First-principles data

compound; space group; case; method; remark; result
neodymium arsenate (NdAsO₄); #88; -; r2SCAN; -; volume per atom 12.6 Å³/atom
Bi₂Ca₄Sb; #122; neutral Sb antisite on the Bi site (Sb_{Bi}), 28-atom cell, chemical potentials of the pure elements; HSE06; doubtful: it includes the strain energy of another functional's geometry; ΔE_f -0.33 eV
MoW₂(100) surface; #139; 11.0 Å slab; PBEsol; -; WF 4.17 eV
Pd₂Pt₉Sb; #123; neutral Pd antisite on the Pt site (Pd_{Pt}) (site 4 of 4), 24-atom cell, chemical potentials of the pure elements; HSE06; doubtful: it includes the strain energy of another functional's geometry; ΔE_f -0.25 eV
AgTi₂; #139; Hf incorporated on the Ag sublattice (Hf_{Ag}), on 1 of 9 sublattice sites; r2SCAN; -; DOS within ~0.4 eV of E_F 0.821 states/eV per atom
CGaTa₂ MAX phase; -; Re incorporated on the Ta sublattice (Re_{Ta}), on 1 of 16 sublattice sites; optPBE-vdW; -; DOS within ~0.4 eV of E_F 0.397 states/eV per atom
NbAu2; P6/mmm; Cd substituting for Au, 1 in 18; r2SCAN+rVV10; -; DOS within ~0.4 eV of E_F 0.411 states/eV per atom
hcp gold; -; Zn substitutional (Zn_{Au}), on 1 of 36 sublattice sites; r2SCAN; -; "average distance from the dopant site to its 12 nearest neighbors 2.872 Å; lattice volume change on a per-atom basis -0.657 %"
huntite-type B₄Fe₃LaO₁₂; -; S incorporated on the O sublattice (S_{O}) (site 3 of 3), doped with 4.17% sulfur; MVS; not the ground state; "total spin moment m_s of the cell 30 Bohr magnetons; largest single-site spin moment (m_max) 4.219 Bohr magnetons"
CaClO₂Y(010) surface; #12; 7.9 Å slab; TM; -; electron affinity χ 1.84 eV
EuGePt(001) surface; #198; 6.5 Å slab; MACE-MPA-0 (machine-learned potential); -; E_surf 0.94 J/m²
aluminum vanadate (AlVO₄); #216; Cd incorporated on the Al sublattice (Cd_{Al}), on 1 of 8 sublattice sites; HSE06; -; "theoretical largest energy gap near the Fermi level 4.567 eV; total spin moment m_s of the cell 1 Bohr magnetons; largest single-site spin moment (m_max) 0.115 Bohr magnetons"
NWZr; #129; neutral Zr vacancy defect (Vac_{Zr}), 24-atom cell, chemical potentials of the pure elements; HSE06; doubtful: it includes the strain energy of another functional's geometry; ΔE_f 2.27 eV
TiTaC; P3m1; (11-20) surface, 4.6 Å film; PBEsol; -; E_surf 3.21 J/m²
CLa₂NNi₄Sb₂; #12; -; LDA; doubtful: it includes the strain energy of another functional's geometry; mixing energy relative to LaNi₂SbN and LaNi₂SbC in the Cmcm structure 3.841 meV per atom
Ba₇Ca; #225; neutral Ba vacancy defect (Vac_{Ba}) (next to 10 Ba and 2 Ca), Ba-rich limit, 32-atom supercell; HSE06; doubtful: it includes the strain energy of another functional's geometry; ΔE_f 1.01 eV